First-principles data

We ran binary-encounter-Bethe (BEB) theory on G0W0 levels//ωB97X-D3(BJ) on gaseous TiF(NH3) (name: amminefluorotitanium) (remark: not checked against measurements; a ground state's spin is unsure) and found that its 8 eV total electron ionisation (EI) cross-section is 1.02 Å², its 10 eV total electron ionisation (EI) cross-section is 1.82 Å², its 12 eV total electron ionisation (EI) cross-section is 2.46 Å², its 15 eV total electron ionisation (EI) cross-section is 3.57 Å², its 20 eV total electron ionisation (EI) cross-section is 5.24 Å² and its 30 eV total electron ionisation (EI) cross-section is 7.56 Å². We ran DFT (r2SCAN) on an O atom (neighbours Zn at 1.91 Å (which has 4 O), Zn at 1.97 Å (4 O), In at 2.15 Å (5 O), In at 2.36 Å (6 O); 2.5 Å from the defect) at an O vacancy with one H 3.5 Å away (charge 0; as H on metal; the missing O was bonded to 1 In, 1 Ga and 2 Zn; the metals nearest to the vacant site are In at 1.7 Å, In at 2.2 Å, In at 2.3 Å, Zn at 2.9 Å and Ga at 3.4 Å) in amorphous In-Ga-Zn-O (In:Ga:Zn = 4:2:3) (remark: a learned potential made the glass; this form is never the stable one in HSE06) and found that its local s spin magnetization inside the PAW sphere is 0.003 electrons and its p contribution to the atom's net spin in its projector augmented-wave (PAW) sphere is 0.041 electrons. When an O atom (bonded to 2 In, 1 Ga and 1 Zn; 3.88 Å from the defect) at interstitial H (charge -1; as H on metal; nearest metals In at 1.8 Å, Ga at 2.3 Å, In at 2.9 Å, In at 2.9 Å and In at 3.7 Å) in amorphous In-Ga-Zn oxide (In:Ga:Zn = 10:1:1) is calculated with DFT (r2SCAN) (remark: not checked against measurements; a learned potential made the glass; usually not the lowest form at this charge; without the cell's charged background, about 0.2 eV higher per unit of positive charge; with the core hole its sign may differ), the initial-state contribution to the O 1s binding energy shift from the average over O atoms in the defect-free film is -0.30 eV and the O 1s binding energy shift without final-state effects, relative to the same atom in the absence of the defect is -0.03 eV. When the recoil ejection of F from the surface of initially bare MgO(100), then modified (O replaced by 2 F: 5.7 per nm²) (kick along the outward normal to the F atom, which has 3 F-Mg bonds to the surface and is outermost, 1.41 nm² cell at 0 K, one trajectory after a recoil of 10.26 eV) is calculated with r2SCAN molecular dynamics (remark: the fragment may still share charge with the slab where its flight was stopped), the normal kinetic energy of the F atom at 5.31 fs is 9.93 eV, the normal kinetic energy of the F atom at 10.78 fs is 8.98 eV, the normal kinetic energy of the F atom at 15.6 fs is 7.89 eV, the normal kinetic energy of the F atom at 21.82 fs is 6.52 eV, the normal kinetic energy of the F atom at 28.63 fs is 5.28 eV and the normal kinetic energy of the F atom at 34.81 fs is 4.41 eV. When Ru(acac)2(CO)2* → Ru(acac)(CO)2* + acac* on Ru(10-15) with 4.1 CH3 nm⁻² preadsorbed (1.69 nm² cell, acac: acetylacetonate) is calculated with harmonic transition-state theory on rev-vdW-DF2 (remark: this method missed its lab check on clean surfaces' barriers; any barrier to entering the layer is left out; DFT didn't follow the whole path; may be too fast, as any rise to the separated fragments isn't counted), the log₁₀ of the reaction probability per gas-surface collision at 300 °C, without blocking by the layer is 0.0. We ran DFT (r2SCAN) on vacancy-mediated migration of K in cubic AlSc (space group Pm-3m) (substituting for Sc, as a complex with a vacant Sc site) (remark: not checked against measurements; the whole cell distorts, so it may depend on the cell's size; an upper bound; activation energies built on it missed their lab check) and found that its activation energy for migration in three dimensions is 1.96 eV and its highest saddle-point energy for solute jumps, relative to the most stable solute–vacancy pair is 1.29 eV. We ran ωB97M-V/SMD//B3LYP-D4 on the oxidation of the Si-H bond in the SiGe cluster model SiH(GeH3)(OH)-H by aqueous peracetic acid (stepwise oxidation mechanism, 3 additional explicit waters, etchant concentration 1 mol/L) (remark: this method missed its lab check; in ωB97M-V/SMD it lies below a neighboring minimum, so is no barrier from that side) and found that its free energy of activation from the separated reactants to the first transition state at 25 °C (Si–O bond formation with 2 hydrogen transfers) is 66.3 kJ/mol and its G_rel of the 2nd TS (2 H transfers, T = 25 °C, zero at isolated reactants) is 63.4 kJ/mol. We ran ωB97X-D3(BJ) on the transition state of the gas-phase protolysis Ru(C2H5)Cp(CO)2 + CH3SH → Ru(CH3S)Cp(CO)2 + C2H6 (singlet reaction channel) and found that its r_Ru–C (breaking bond) is 2.37 Å, its Mayer bond order (MBO) of the Ru–C bond being broken is 0.53, its r_H–S (breaking bond) is 1.95 Å, its Mayer bond order (MBO) of the H–S bond being broken is 0.42, its length of the forming Ru–S bond is 3.51 Å and its Mayer bond order of the incipient Ru···S bond is 0.07.